compound	symmetry	case	method	direction-averaged lattice thermal conductivity at 300 K from the phonon BTE with a machine-learning interatomic potential [W/mK]	lattice thermal conductivity along the most conductive direction at 300 K from the Boltzmann transport equation with a machine-learned potential [W/mK]	smallest eigenvalue of κ$_{lat}$ (ML potential, phonon BTE, T = 300 K) [W/mK]	highest-to-lowest directional ratio of lattice thermal conductivity κ$_{l}$ at 300 K obtained by solving the BTE with a machine learning potential (MLP)	MLIP-BTE average κ$_{lat}$ at 300 K with no isotope scattering [W/mK]	mean relative phonon linewidth at 300 K (BTE, machine-learning potential) [%]
trigonal InAlSb$_{2}$	P3m1	temperature: 300	Boltzmann equation in PET-MAD, on a structure that the potential relaxed and DFT didn't	13.41	15.75	8.73	1.80	13.64	0.57
Ag2PdPtS4	C2/m	temperature: 300	Boltzmann equation in PET-MAD, on a structure that the potential relaxed and DFT didn't	6.71	9.73	2.60	3.74	6.85	2.18
tetragonal Zn$_{2}$SnAs$_{2}$I$_{2}$	P$\bar{4}$m2	temperature: 300	Boltzmann equation in PET-MAD, on a structure that the potential relaxed and DFT didn't	4.86	7.09	0.41	17.44	4.91	1.25
tetragonal K$_{2}$Ba$_{4}$Mg$_{3}$Ge$_{4}$S$_{16}$	I$\bar{4}$2d	temperature: 300	Boltzmann equation in PET-MAD, on a structure that the potential relaxed and DFT didn't	1.06	1.08	1.01	1.06	1.06	2.51
AgMnGe2O6	C2/c	temperature: 300	Boltzmann equation in PET-OMat, on a structure that the potential relaxed and DFT didn't	2.04	2.37	1.76	1.35	2.05	3.86
orthorhombic MgSnVO$_{3}$F$_{3}$	Pmn2$_{1}$	temperature: 300	Boltzmann equation in PET-OMat, on a structure that the potential relaxed and DFT didn't	8.51	13.34	4.49	2.97	8.60	1.62
rhombohedral ZnGa$_{4}$ON$_{4}$	R3m	temperature: 300, grain: 20	Boltzmann equation in PET-MAD, on a structure that the potential relaxed and DFT didn't	70.05	78.36	53.44	1.47	78.74	0.40
triclinic MgAl$_{3}$SiP$_{5}$	P1	temperature: 300	Boltzmann equation in PET-MAD, on a structure that the potential relaxed and DFT didn't	42.97	44.64	41.51	1.08	43.62	0.38
orthorhombic Sr$_{2}$CdSb$_{2}$	Cmc2$_{1}$	temperature: 300	Boltzmann equation in PET-MAD, on a structure that the potential relaxed and DFT didn't	1.01	1.37	0.74	1.84	1.02	3.06
hexagonal TlVW$_{2}$Se$_{6}$	P$\bar{6}$2m	temperature: 300	Boltzmann equation in PET-MAD, on a structure that the potential relaxed and DFT didn't	5.05	7.26	0.63	11.54	5.29	0.80
monoclinic BaSn$_{7}$S$_{8}$	Cm	temperature: 300	Boltzmann equation in PET-MAD, on a structure that the potential relaxed and DFT didn't	0.92	1.29	0.46	2.82	0.92	4.99
cubic LaAc$_{3}$Al$_{4}$O$_{12}$	Im$\bar{3}$m	temperature: 300, grain: 20	Boltzmann equation in PET-MAD, on a structure that the potential relaxed and DFT didn't	12.87	12.87	12.87	1.00	12.88	1.70